First-principles data

Within HSE06 hybrid DFT, a neutral S vacancy (V_S) (4-fold site) in orthorhombic CaGaAlS4 (space group Cmcm, #63) (56-atom simulation cell, with respect to the elemental phases) (remark: doubtful: it includes the strain energy of another functional's geometry) is found to have a formation energy E_f of 3.47 eV. Within DFT (PBEsol), orthorhombic W2Co2Cu3Ni (space group Fmmm, #69) is found to have a density of electronic states g(E) within roughly 0.4 eV on either side of the Fermi level of 1.262 states/eV per atom, a VRH shear modulus G of 30.93 GPa, a VRH-averaged elastic modulus E of 89.01 GPa, a highest Γ-point phonon frequency of the simulation cell of 267.3 cm^-1, a ν (Hill average) of 0.439 and a longitudinal sound velocity v_l (polycrystalline) of 4.722 km s⁻¹. monoclinic Y4GaAu3 (space group Cm, #8) was studied in HSE06 hybrid DFT (remark: doubtful: the cell and its end members may not have kept one structure), where its E_mix (ref. YGa and YAu, both Cmcm) equals 20.03 meV per atom. Within TM, a neutral As-on-Pd antisite (11-fold site) in ZrPd5As (space group P4/mmm) (28-atom cell, from the pure elements) (remark: doubtful: it includes the strain energy of another functional's geometry) is found to have a formation energy E_f of 1.54 eV. orthorhombic TiTaMo4 (space group Cmmm, #65) was studied in PET-OMat-S (machine-learned potential), where its cell volume per atom equals 16.2 A^3/atom. A (10-11) film of Co2PtNi2 (≈9-Å-thick layer, indices in the ordered crystal's lattice basis) was studied in DFT (PBEsol), where its magnetic moment equals 1.06 μB per atom. Sb replacing Mo (Sb_Mo) in scheelite-type strontium molybdate (space group I41/a, #88) (site fraction 1/4) was studied in DFT (PBEsol) (remark: doubtful: it relaxed to a cell whose proportions differ from the given one's by over 8%), where its cell spin magnetic moment equals 1 Bohr magnetons and its highest spin magnetic moment among all atomic sites equals 0.131 Bohr magnetons. hexagonal ZrCuGa(11-20) (space group P-6m2, #187) (8.3 Å slab) was studied in r2SCAN meta-GGA (remark: doubtful: the cells may differ in a second way, such as a distortion that only some of them made, so their differences needn't come from the stated change), where its surface energy σ equals 2.04 J/m2. monoclinic Rb2ZrCl2I4 (space group C2/m, #12) was studied in r2SCAN meta-GGA (remark: doubtful), where its m_h* (harmonic average over directions) equals 1.317 m0. triclinic Au2GeBi2(001) (space group P-1, #2) (9.0 Å slab) was studied in DFT-LDA (remark: doubtful: it includes the strain energy of another functional's geometry), where its surface energy σ equals 0.81 J/m2. Within DFT (PBEsol), cubic Ra2YMoO6(110) (space group Fm-3m, #225) (6.0 Å slab) is found to have a calculated band gap of 0.00 eV. Within r2SCAN meta-GGA, Ge replacing Si (Ge_Si) (4-fold site) in orthorhombic Ca2Ni4AlSi3 (space group C222, #21) (site fraction 1/9) is found to have a density of electronic states g(E) within roughly 0.4 eV on either side of the Fermi level of 0.600 states/eV per atom. monoclinic Ga4Se3S2 (space group C2/m, #12) was studied in MACE-MPA-0 (machine-learned potential), where its cell volume per atom equals 21.6 A^3/atom. Within r2SCAN meta-GGA, rhombohedral Mg4NiCu2(0001) (space group R-3m, #166) (14.0 Å slab) is found to have a surface energy σ of 0.88 J/m2. trigonal Cd3Zn3S4Te2 (space group P3m1, #156) was studied in HSE12s, where its calculated maximum gap around the Fermi energy equals 1.362 eV and its calculated E_LUMO − E_HOMO equals 1.362 eV. Os replacing Fe (Os_Fe) (13-fold site) in cubic Fe5Al8 (space group I-43m, #217) (site fraction 1/10) was studied in HSE06 hybrid DFT (remark: doubtful), where its cell spin magnetic moment equals 20.21 Bohr magnetons. The (11-20) surface of CoAgCu5 (space group R3m) (5.2 Å film) was studied in r2SCAN meta-GGA, where its highest spin magnetic moment among all atomic sites equals 2.100 Bohr magnetons. Within MACE-MPA-0 (machine-learned potential), monoclinic La4GaSb (space group C2/c, #15) (remark: without LO-TO splitting) is found to have a highest Γ-point phonon frequency of 114 cm^-1. Within optB86b-vdW, the neutral C interstitial (C_i) in tetragonal VIrRh2 (space group P4/mmm, #123) (supercell of 32 atoms) is found to have a density of electronic states g(E) within roughly 0.4 eV on either side of the Fermi level of 0.738 states/eV per atom. FeSi-type RuSi (space group P213) was studied in r2SCAN meta-GGA, where its length of lattice vector a equals 4.710 Å. Experiment gives RuSi (P213) a = 4.7 Å (cubic, T^4). orthorhombic Hf3AlN (space group Cmcm, #63) was studied in DFT (PBEsol), where its θ_D from the mean sound velocity equals 387.3 K. orthorhombic Na2LiSc6Nb3N12 (space group Fmm2, #42) was studied in HSE06 hybrid DFT, where its ρ equals 4.728 g/cm3, its nearest-neighbor distance averaged over all atoms equals 2.071 Å, its length of lattice vector a equals 6.308 Å, its cell parameter along the b axis equals 9.036 Å, its lattice parameter c equals 18.96 Å and its average distance from Li to its 6 nearest neighbors equals 2.271 Å. orthorhombic ordered Zr0.5Ti1.5Ge (space group Fmm2, #42) was studied in AM05, where its density of electronic states g(E) within roughly 0.4 eV on either side of the Fermi level equals 0.714 states/eV per atom. Within optB86b-vdW, orthorhombic CaLaSi2 (space group Cmcm, #63) is found to have a density of electronic states g(E) within roughly 0.2 eV on either side of the Fermi level of 0.552 states/eV per atom.